DFT results

crystal & symmetry & method & result \\
\hline
Zr2TiTe4 & C2/m & r²SCAN+rVV10 & minimum Ti–Te interatomic distance 2.79 Å; minimum Zr–Te interatomic distance 2.87 Å \\
Ti2TeSe & P21/c, monoclinic & DFT (r2SCAN) & minimum Ti–Se interatomic distance 2.57 Å; minimum Ti–Te interatomic distance 2.74 Å \\
ScPd2Ag & P4/mmm & DFT (r2SCAN) & minimum Sc–Pd interatomic distance 2.79 Å; minimum Pd–Ag interatomic distance 2.82 Å \\
Ag3Au5 & Cmmm, orthorhombic & DFT (r2SCAN) & minimum Ag–Ag interatomic distance 2.90 Å; minimum Ag–Au interatomic distance 2.90 Å; minimum Au–Au interatomic distance 2.90 Å \\
Cu2PdSn & P4/mmm, tetragonal & DFT (r2SCAN) & minimum Cu–Pd interatomic distance 2.75 Å; minimum Cu–Sn interatomic distance 2.75 Å \\
BaRhPt2Ga4 & R-3m, rhombohedral & DFT (r2SCAN) & minimum Pt–Ga interatomic distance 2.60 Å; minimum Rh–Ga interatomic distance 2.62 Å; minimum Ba–Ga interatomic distance 3.34 Å \\
Fe4Ir5Zn & P4/mmm, tetragonal & DFT (r2SCAN) & minimum Fe–Ir interatomic distance 2.57 Å; minimum Ir–Zn interatomic distance 2.60 Å \\
C8H7IO4 & Fdd2, orthorhombic & r²SCAN+rVV10 & minimum C–H interatomic distance 1.08 Å; minimum C–O interatomic distance 1.21 Å; minimum C–C interatomic distance 1.33 Å; minimum C–I interatomic distance 2.08 Å \\
Li2Ti2NiPdGa2 & P-4m2, tetragonal & DFT (r2SCAN) & minimum Li–Ga interatomic distance 2.55 Å; minimum Li–Ti interatomic distance 2.55 Å; minimum Ti–Ni interatomic distance 2.55 Å; minimum Pd–Ga interatomic distance 2.62 Å \\
Pt2Ga5 & C2/c, monoclinic & DFT (r2SCAN) & minimum Pt–Ga interatomic distance 2.50 Å \\
LaRuAsN & P4/nmm, tetragonal & DFT (r2SCAN) & minimum As–N interatomic distance 1.88 Å; minimum La–N interatomic distance 2.36 Å; minimum Ru–As interatomic distance 2.39 Å \\
VNiB3 & Cmcm, orthorhombic & DFT (r2SCAN) & minimum B–B interatomic distance 1.72 Å; minimum Ni–B interatomic distance 2.09 Å; minimum V–B interatomic distance 2.27 Å \\